Calculated properties

compound; theory; remark; result
AgGaS2 (103) [I-42d] covered by CuInS2 (103) [I-42d], coincidence cell 2; r²SCAN+rVV10 with dielectric-dependent hybrid r²SCAN band edges; not checked against measurements; "valence offset (film less substrate) 0.81 eV; conduction offset (film less substrate) -0.69 eV"
Cs2PtC2 (10-10) [P-3m1] on SrCO3 (100) [Pnma]; r²SCAN+rVV10; -; "work of separation 0.21 J/m²; shortest distance across 3.05 Å; interface dipole -0.29 eV"
AlInN2 (010) [Pmc2_1] [wurtzite (10-10)] on CaSnO3 (0001) [R-3]; r²SCAN+rVV10; -; "work of separation 1.11 J/m²; shortest distance across 2.30 Å; interface dipole 3.22 eV"
junction between AgTaO3 and K0.5Ag0.5Ta0.75Nb0.25O3, strained to SrTiO3 (001); a dielectric-dependent hybrid + spin-orbit coupling; this method failed a lab check: barrier for electrons; electron barrier from the first layer into the second -0.347 eV
CrSBr (001) [Pmmn] covered by InNbO4 (010) [P2/c]; r²SCAN+rVV10 with HSE06 band edges; -; "valence offset (film less substrate) -0.50 eV; conduction offset (film less substrate) 2.63 eV"
Hf2Cu on diamond(001); r2SCAN; -; interface energy 2.48 J/m²
ScNiSi on F-terminated diamond(111); r²SCAN with HSE06 band edges; this method failed its lab check; "electron barrier 1.80 eV; hole barrier 3.49 eV"
Ni3P (110) [I-4] on AlP (110) [F-43m]; r²SCAN+rVV10; this method failed a lab check: work of separation; work of separation 1.59 J/m²